DFT (PBEsol) gives the (10-11) surface of Pt2PdIn4 (R-3m) (7.2 Å film) a surface energy σ of 0.9 J/m^2.
DFT (PBEsol) predicts that the (101) facet of Ga<sub>4</sub>Co<sub>5</sub>Cr (P4/mmm) (8.3 Å thick film) has a surface energy σ of 2.7 J/m^2.
r2SCAN meta-GGA predicts that the (110) facet of Ag<sub>4</sub>Sc (I4/m) (9.2 Å thick film) has a surface energy σ of 1.3 J/m^2.
TM gives the (11-20) facet of ordered Sr<sub>0.375</sub>Ca<sub>0.625</sub> (R-3m) (10.0 Å thick film) (remark: doubtful: it includes the strain energy of another functional's geometry) a surface energy σ of 0.6 J/m^2.
DFT (PBEsol) gives the (001) surface of LuVO4 (P2/c) (10.1 Å film) a surface energy σ of 0.6 J/m^2.
r2SCAN meta-GGA predicts that the (10-10) facet of ordered Zr<sub>0.5</sub>Ti<sub>0.5</sub>Mn<sub>2</sub> (P-3m1) (8.3 Å thick film) (remark: doubtful: it includes the strain energy of another functional's geometry) has a surface energy σ of 2.7 J/m^2.
r²SCAN+SOC gives the (110) facet of SnAgMg (F-43m) (13.7 Å thick film) (remark: doubtful: it includes the strain energy of another functional's geometry) a surface energy σ of 0.9 J/m^2.
PET-OMat-S (machine-learned potential) gives the (100) facet of RhCoBaGe<sub>2</sub> (I-4m2) (8.1 Å thick film) a surface energy σ of 1.0 J/m^2.
PET-OMat-S (machine-learned potential) gives the (10-10) facet of In<sub>3</sub>AuNi<sub>2</sub>Y<sub>3</sub> (P-62m) (13.0 Å thick film) a surface energy σ of 1.2 J/m^2.
CHGNet 0.3.0 (machine-learned potential) gives the (010) surface of Cr4Ni (Fmmm) (7.7 Å film) a surface energy σ of 2.2 J/m^2.
BEEF-vdW gives the (111) facet of Pd<sub>3</sub>V (Pm-3m) (8.9 Å thick film) (remark: doubtful: it includes the strain energy of another functional's geometry) a surface energy σ of 1.5 J/m^2.
DFT (PBEsol) gives the (10-11) surface of Ti7Cr6 (R-3m) (12.3 Å film) a surface energy σ of 2.6 J/m^2.
PET-OMAD-S (machine-learned potential) predicts that the (11-20) facet of SnGe<sub>4</sub>SSe<sub>4</sub> (R3m) (5.9 Å thick film) has a surface energy σ of 0.5 J/m^2.
vdW-DF-C09 gives the (110) surface of Ba4P2O (Cmce) (16.2 Å film) (remark: doubtful: it includes the strain energy of another functional's geometry) a surface energy σ of 0.9 J/m^2.
DFT (PBEsol) predicts that the (101) facet of Cu<sub>2</sub>CoSc<sub>3</sub> (P4/mmm) (9.0 Å thick film) has a surface energy σ of 1.8 J/m^2.
HSE06 hybrid DFT gives the (001) facet of PtYbGe (Pnma) (7.4 Å thick film) (remark: doubtful: it includes the strain energy of another functional's geometry) a surface energy σ of 1.3 J/m^2.
DFT-LDA predicts that the (100) facet of ordered Rb<sub>0.5</sub>Li<sub>0.5</sub>Cl (Cmcm) (6.1 Å thick film) (remark: doubtful: it includes the strain energy of another functional's geometry) has a surface energy σ of 0.4 J/m^2.
r²SCAN-L predicts that the (010) facet of Cs<sub>2</sub>SiH<sub>2</sub>F<sub>4</sub> (C2/m) (8.8 Å thick film) (remark: doubtful: it includes the strain energy of another functional's geometry) has a surface energy σ of 0.4 J/m^2.
DFT (PBEsol) gives the (001) facet of WV<sub>2</sub>Si<sub>6</sub> (C222) (6.4 Å thick film) a surface energy σ of 2.4 J/m^2.
MACE-MPA-0 (machine-learned potential) predicts that the (100) facet of GaCuSrSi<sub>2</sub> (I-4m2) (6.4 Å thick film) has a surface energy σ of 0.8 J/m^2.
HISS predicts that the (010) surface of Mg2La3Au3Sn (Amm2) (6.5 Å film) (remark: doubtful: it includes the strain energy of another functional's geometry) has a surface energy σ of 1.1 J/m^2.
r2SCAN meta-GGA gives the (010) facet of ordered In<sub>0.5</sub>Al<sub>0.5</sub>Se (P-1) (10.1 Å thick film) a surface energy σ of 0.1 J/m^2.
vdW-DF-C09 gives the (110) facet of InAgBaP<sub>2</sub> (C2/m) (8.1 Å thick film) (remark: doubtful: it includes the strain energy of another functional's geometry) a surface energy σ of 0.7 J/m^2.
HSE06 hybrid DFT gives the (110) surface of TaWMo (I4mm) (13.5 Å film) (remark: doubtful: it includes the strain energy of another functional's geometry) a surface energy σ of 3.4 J/m^2.
r²SCAN+rVV10 gives the (110) facet of W<sub>8</sub>V (I4/mmm) (19.9 Å thick film) a surface energy σ of 3.9 J/m^2.
r2SCAN meta-GGA predicts that the (010) facet of Na<sub>3</sub>BrI<sub>2</sub> (Immm) (9.4 Å thick film) has a surface energy σ of 0.1 J/m^2.
r2SCAN meta-GGA predicts that the (0001) facet of Sn<sub>3</sub>Cu<sub>2</sub> (R-3c) (10.5 Å thick film) has a surface energy σ of 0.9 J/m^2.
HSE03 predicts that the (110) facet of ZnNbSc<sub>2</sub> (P4/mmm) (4.3 Å thick film) (remark: doubtful: it includes the strain energy of another functional's geometry) has a surface energy σ of 1.3 J/m^2.
HSE06 hybrid DFT gives the (001) facet of PdTeI (P4<sub>2</sub>/mmc) (5.6 Å thick film) (remark: doubtful: it includes the strain energy of another functional's geometry) a surface energy σ of 0.2 J/m^2.
DFT (PBEsol) predicts that the (110) facet of Rh<sub>3</sub>TaTi<sub>2</sub> (P4/mmm) (4.1 Å thick film) has a surface energy σ of 2.3 J/m^2.
DFT-LDA gives the (110) facet of InPdCa<sub>2</sub> (P4/mmm) (5.0 Å thick film) (remark: doubtful: it includes the strain energy of another functional's geometry) a surface energy σ of 0.8 J/m^2.
r2SCAN meta-GGA gives the (100) surface of Zr4NiS8 (C2/m) (4.2 Å film) a surface energy σ of 1.1 J/m^2.